{"compound": "KSb2", "space_group": "C2/m", "method": "r²SCAN", "mean distance from the K site to its 11 nearest neighbours [Å]": 3.896}